ωB97M-V//r²SCAN+rVV10 predicts that MoO2Cl2 adsorbed on a full inhibitor layer of CF3COOH (bound by CF3COOH + OH* → C2O2F3* + H2O; 3.4 per nm²) on OH-terminated amorphous SiO2 (4.1 OH nm⁻²) (in-plane cell area 1.45 nm²) (remark: not checked against measurements; one patch of a glass that a learned potential made; the slab has a lower form) has an adsorption energy of the intact molecule, negative when bound of -0.48 eV.